DFT results

According to r2SCAN+rVV10, a regular Si-O bond near the interface of SiO2 on Si0.75Ge0.25(001) strained to Si (0.8 Å into the amorphous SiO2 from interface 1, total charge 0, reaction: among the atoms of Si-O + HCl, a step that breaks Cl-H and forms Si-Cl and O-H) (remark: one path at one site in one model; a more direct path may be much lower; not checked against measurements) has an energy of the transition state relative to the neutral site alone and HCl in the gas of 1.57 eV.